DFT results

Calculations on the gas-phase ion-pair formation e⁻ + SnH3Me → SnH2Me⁺ + H⁻ + e⁻ with CCSD(T)//ωB97X-D3(BJ) (remark: not checked against measurements) yield an Eth (thermochemical, 0 K) of 9.65 eV.

Calculations on the reaction MoO2Cl2 → MoO2Cl* + Cl* (dissociative adsorption) on bare Ni(111) (0.83 nm² cell) with r2SCAN+rVV10 (remark: a more strongly bound state lies off this path) yield a change in zero-point energy on adsorption, before reaction of -0.01 eV.

With HSE06-D3(BJ)//r2SCAN+rVV10, we obtain for the reaction O-[C3H9Si]* + Hf(NMe2)4 → O-Hf(NMe2)3* + [C3H9Si]NMe2 (Hf(NMe2)4 = tetrakis(dimethylamido)hafnium) at a full inhibitor layer of (dimethylamino)trimethylsilane (bound by SiMe3(NMe2) + H* → SiC3H9* + C2H7N; 3.4 per nm²) on amorphous TiO2 surface with an OH density of 4.1 nm⁻² (1.46 nm² periodic slab model) (remark: not checked against measurements; from a constrained structure, not a true saddle; one patch of a glass that a learned potential made) an apparent barrier (transition state vs. separated reactants) of 0.85 eV and a ΔE‡ (from the adsorbed state) of 1.56 eV.

With HSE06 on r2SCAN geometries, we obtain for Bi_As substitutional defect at a 90° Shockley partial with Ga core in gallium monoarsenide (F-43m) (Burgers vector 1/6⟨112⟩, line along ⟨110⟩, glide plane (111), core structure: glide set, with the double-period reconstruction, one defect per 16.0 Å of line) (remark: the same calculation in r2SCAN missed its lab check in Si) an Eb to the dislocation (Eb > 0 attractive), EF − E_VBM = 0.45 eV of 0.79 eV and an Eb to the dislocation (Eb > 0 attractive), EF − E_VBM = 1.19 eV of 0.58 eV.